DFT results

Q: What does r²SCAN+rVV10 give for In4SnTe7 [Pmn21]?
A: The theoretical direct gap Eg^dir is 1.11 eV and the theoretical E_gap with SO coupling is 1.07 eV.

Task: estimate the r²SCAN+U shifted to the HSE06 gap result for BaWF₆ [C2/m].
Answer: theoretical absorption edge offset above Eg 3.38 eV, direct optical absorption onset E_onset at 10 μm⁻¹ 6.73 eV, α at 589 nm (direct transitions only) 0.00 per μm and ideal solar conversion efficiency of a 0.5 micron thick PV cell without phonon-assisted absorption 2.3 %

Task: estimate the DFT-r2SCAN result for Sr₂Au₂Sn [C2/c].
Answer: volume-normalized absorption cross section of a small nanosphere in water (400–700 nm) 29 μm²/μm³ and volume-normalized absorption cross section of a small nanosphere in water (700–1350 nm) 5.7 μm²/μm³

Q: What does DFT-r2SCAN give for TaVCr [Imma]?
A: The Bader volume averaged over Ta sites is 16.6 Å³, the Bader volume averaged over V sites is 11.9 Å³ and the Bader volume averaged over Cr sites is 14.3 Å³.

Q: What does DFT-r2SCAN give for La2Rh3Al9 [Cmcm]?
A: The aluminum 3p occupation number per atom is 2.1 and the centre of gravity of the occupied Al 3p states with respect to the Fermi energy is -3.27 eV.

Q: What does DFT-r2SCAN give for TiPd₆Au₂ [C2/m]?
A: The plasma frequency is 3.52 eV, the square root of the mean-square Fermi velocity is 4.29 ×10⁵ m/s, the ρλ is 18.5 ×10⁻¹⁶ Ω m², the plasma frequency along the direction where it is lowest is 2.91 eV, the ħω_p (max) is 4.31 eV and the figure of merit ρλ along the optimal transport axis is 13.5 ×10⁻¹⁶ Ω m².

Task: estimate the DFT-HSE06 result for AgNb2PS10 [C2/c].
Answer: theoretical direct gap Eg^dir 2.24 eV and theoretical E_gap with SO coupling 2.24 eV

Task: estimate the DFT-r2SCAN result for Sr₁₀N₅BrCl₄ [R3̄m].
Answer: Bader volume averaged over Sr sites 19.0 Å³, Bader volume averaged over N sites 22.7 Å³, Bader volume averaged over Br sites 36.0 Å³ and Bader volume averaged over Cl sites 31.7 Å³

Q: What does DFT-r2SCAN give for La₂ZnGa [P4/mmm]?
A: The hyperbolic spectral bandwidth Δ(ħω) is 0.00 eV and the mean ε2 over 800–2500 nm (interband only, no Drude term) is 37.

Q: What does DFT-r2SCAN give for Sr2AgF6 [Cmce]?
A: The shear modulus is 30.0 GPa, the modulus of elasticity is 78.4 GPa, the Poisson ratio is 0.31, the D_calc is 4.67 g/cc, the modulus of hydrostatic compression is 67.7 GPa and the universal elastic anisotropy index is 0.04.

Q: What does DFT-r2SCAN give for Ca₂InSnN [P4/mmm]?
A: The imaginary part of the interband dielectric function at 0.5 eV is 12, the imaginary part of the interband dielectric function at 0.75 eV is 12, the imaginary part of the interband dielectric function at 1 eV is 12, the imaginary part of the interband dielectric function at 1.25 eV is 15, the imaginary part of the interband dielectric function at 1.5 eV is 19 and the imaginary part of the interband dielectric function at 2 eV is 22.

Q: What does r²SCAN+rVV10 give for Ba₆TeS₅ [C2/m]?
A: The m*h (8° off [101̄]) is 0.86 m0, the m*h (8° off [101]) is 1.3 m0 and the mh* (∥ b) is 1.3 m0.

Task: estimate the r²SCAN+rVV10 result for Ca₂LaMgN [P4/mmm].
Answer: dip position in the reflection spectrum 740 nm and reflectivity at the dip 28 %

Q: What does DFT-r2SCAN give for Y₃Au₄Ga₄ [Immm]?
A: The Bader volume averaged over Y sites is 15.6 Å³, the Bader volume averaged over Au sites is 26.4 Å³ and the Bader volume averaged over Ga sites is 17.7 Å³.

Q: What does r²SCAN+rVV10 give for Rb₂LiPBr₆ [Fm3̄m]?
A: The electron effective mass is 0.48 m0.

Q: What does DFT-r2SCAN give for Sr₂Pd₃Zn₂ [C2/m]?
A: The ρλ along the worst axis is 23.2 ×10⁻¹⁶ Ω m².

Task: estimate the DFT-r2SCAN result for Zr₂Zn₃In₃ [Pmmm].
Answer: volume per atom 19 A^3/atom

Q: What does r²SCAN+rVV10 give for indium(I) bromide [Cmcm]?
A: The indium 5s occupation number per atom is 1.7, the centre of gravity of the occupied In 5s states with respect to the top of the valence band is -3.49 eV, the indium 5p occupation number per atom is 1.0, the bromine 4p occupation number per atom is 5.3 and the centre of gravity of the occupied Br 4p states with respect to the top of the valence band is -3.45 eV.

Q: What does r²SCAN shifted to the HSE06 gap give for La₄B₆O₁₅ [C2/c]?
A: The refractive index along the b axis at 589 nm is 1.84, the refractive index at 589 nm for light polarized nearly perpendicular to the ab plane is 1.86 and the refractive index n at 7° from [100] (λ = 589 nm) is 1.87.

Task: estimate the DFT-r2SCAN result for ScCo₄Al [F4̄3m].
Answer: magnetic moment 1.0 μB/atom

Task: estimate the DFT-r2SCAN result for ZrTiTe [Pnma] (remark: metallic, and in good metals electrons carry most of the heat).
Answer: Pugh's ductility index (B/G) 2.08, P-wave velocity VP 5.30 km s⁻¹, shear wave velocity 2.87 km s⁻¹, Debye sound velocity vD 3.20 km s⁻¹, Debye temp. 349 K and minimal lattice thermal conductivity (k_min) 0.83 W/(m·K)

Task: estimate the DFT-r2SCAN result for NdMgCu4 [F-43m].
Answer: formation energy per atom -0.2 eV/atom

Q: What does r²SCAN+rVV10 give for Fr₃Hg₂Cl₂F₅ [I4/mmm]?
A: The formation energy per atom is -2.1 eV/atom.

Task: estimate the DFT-r2SCAN result for Zr2RuAl3 [R-3m].
Answer: Bader partial charge averaged over Zr sites 1.22 e, Bader partial charge averaged over Ru sites -3.56 e and Bader partial charge averaged over Al sites 0.37 e